Simulation summary

We ran r²SCAN+rVV10 on CF4 adsorbed on a β-Si3N4(0001) surface terminated with 6.0 OH nm⁻² and 6.0 NH nm⁻² (molecular adsorption, coverage 0.67 nm⁻²) (remark: the surface is metastable, as it has a lower form) and found that its shortest nonbonded distance from adsorbate F to surface H is 2.44 Å and its largest change in C-F bond length on adsorption is 0.013 Å.
We ran r²SCAN+rVV10 on CF4 on an amorphous SiO2 surface with an Si-CH3 density of 4.1 nm⁻² (molecular adsorption, coverage 0.69 nm⁻²) (remark: one small patch, and a learned potential made the glass) and found that its shortest nonbonded distance from adsorbate F to surface H is 2.55 Å and its largest change in C-F bond length on adsorption is -0.006 Å.